Q: What does DFT (PBEsol) give for neutral aluminum on the titanium site (15-fold site) in Ti₃AlO (space group Cmcm) (supercell of 30 atoms)?
A: The density of states within about 0.4 eV of the Fermi energy is 0.603 states/eV per atom.

Task: estimate the DFT (r2SCAN) result for Ca2TiNi3As4 (space group C222).
Answer: density of states within about 0.4 eV of the Fermi energy 0.457 states/eV per atom

Task: estimate the OFR2 result for a neutral Pd vacancy in Sr2PtPd3 (space group R-3m) (24-atom cell, from the pure elements) (remark: doubtful: it includes the strain energy of another functional's geometry).
Answer: formation energy E_f 1.82 eV

Q: What does vdW-DF3-opt1 give for the (110) facet of Sr₂PdCuAs₄ (space group Amm2) (thickness t = 7.9 Å)?
A: The calculated band gap Eg is 0.00 eV.

Q: What does r²SCAN+SOC give for the (101̄0) facet of LaRhGa (space group P6̄2m) (thickness t = 18.4 Å)?
A: The electron work function is 2.54 eV.

Q: What does PET-MAD-S 1.6 (machine-learned potential) give for KNa2YBr6 (space group R3)?
A: The VRH shear modulus G is 6.30 GPa, the Hill Young's modulus EH is 16.73 GPa, the single-crystal elastic constant C11 is 24.13 GPa, the single-crystal elastic constant C12 is 13.71 GPa, the single-crystal elastic constant C13 is 11.63 GPa and the single-crystal elastic constant C33 is 24.11 GPa.

Task: estimate the DFT (r2SCAN) result for Ag₃AuGa₃ (space group Amm2).
Answer: cell volume per atom 17.2 Å³ per atom

Task: estimate the GAM result for the (101̄1) facet of LiSnAs (space group R3̄m) (thickness t = 3.6 Å).
Answer: E_vac − E_VBM 3.71 eV

Q: What does DFT (PBEsol) give for Hf₂ZrCN₂ (space group Immm)?
A: The density of states within about 0.2 eV of the Fermi energy is 0.270 states/eV per atom, the VRH shear modulus G is 183.5 GPa, the Hill Young's modulus EH is 448.1 GPa, the Poisson's ratio (Voigt–Reuss–Hill average) is 0.221, the isotropic aggregate VP is 6.698 km/s and the vt (polycrystal) is 4.009 km/s.

Q: What does SevenNet-l3i5 (machine-learned potential) give for the (010) facet of Gd₂B₃C₂ (space group Cmmm) (thickness t = 6.8 Å)?
A: The surface energy is 2.65 J/m².

Task: estimate the r²SCAN+D3(BJ) result for tin at the iron position (site 1 of 2) in FeCl₃ (ferric chloride) (space group P1) (substituted fraction x = 1/8) (remark: doubtful: it includes the strain energy of another functional's geometry).
Answer: ΔE_sub 0.43 eV

Task: estimate the hybrid DFT (HSE06) result for Zr2PtGe2 (space group P4/mbm).
Answer: calculated band gap Eg 0.00 eV

Task: estimate the r²SCAN+rVV10 result for palladium at the tin position in tetragonal tin monoxide (substituted fraction x = 1/16).
Answer: unit cell dimension a 3.803 Å, lattice constant c 4.778 Å, mean dopant-site bond length (CN = 4) 2.006 Å and relative change in volume per atom 0.880 %

Task: estimate the hybrid DFT (HSE06) result for the (100) facet of Sr₂MnO₃F (space group P4/nmm) (thickness t = 7.6 Å) (remark: not the ground state).
Answer: E_vac − E_VBM 4.80 eV

Task: estimate the DFT (PBEsol) result for the (110) facet of TiNb (space group I4/mmm) (thickness t = 11.4 Å).
Answer: surface energy 2.13 J/m²

Task: estimate the BEEF-vdW result for the (0001) facet of Fe (iron) (space group R3̄m) (thickness t = 13.5 Å).
Answer: electron work function 5.32 eV
In experiments on Fe (Im-3m), the work function is 4.81 eV.